Calculated properties

Q: What does PBEsol give for strontium aluminosilicate [P-3]?
A: The volume per atom is 14 Å³/atom.

Q: What does MS2 give for CaMgTl2 [Fm-3m] (remark: doubtful: it includes the strain energy of another functional's geometry)?
A: The E_form is -0.3 eV/atom.

Q: What does HSE06 give for Ga2AlB2Sb5 [R3m] (remark: doubtful: the gap is so narrow that the bands may be inverted)?
A: The mh* (harmonic average over directions) is 0.143 m₀.

Q: What does r²SCAN give for InAl2P2Sb [Imm2]?
A: The calculated band gap Eg is 0.9 eV.

Q: What does PBEsol give for Lu2InSn3O6 [C2/m]?
A: The volume per atom is 16 Å³/atom.

Task: estimate the r²SCAN+SOC result for Sc3SeS [P2/m].
Answer: E_form -1.6 eV/atom

Task: estimate the HISS result for Ga2Al3P5 [I-4m2] (P = 3 GPa).
Answer: calculated Eg (direct) 2.555 eV

Task: estimate the DD-PBE0 result for SrZnC2O6 [R-3] ((10-10) in-plane biaxial strain of -0.75%).
Answer: calculated band gap Eg 8.0 eV

Q: What does HISS give for MoHgInF6 [P312] (lattice fixed to that of MoZnInF6)?
A: The calculated band gap Eg is 2.6 eV.

Q: What does r²SCAN give for CdRhNiSn [F-43m]?
A: The density is 10.35 g/cm³, the mean NN distance is 2.735 angstrom, the unit-cell parameter a is 6.317 angstrom and the mean distance between the tin site and the 8 closest atoms is 2.735 angstrom.

Task: estimate the PBEsol result for Na2YBiSe4 [P2/m] (lattice fixed to that of Na2AcBiSe4).
Answer: calculated Eg (direct) 1.503 eV

Task: estimate the PBEsol+DMFT result for TiCrRu5Ir [Amm2] (at 4 GPa).
Answer: largest long-lived d-shell local moment in the paramagnetic state 0.263 Bohr magnetons, max. instantaneous d moment 2.071 Bohr magnetons and QP mass enhancement 1.210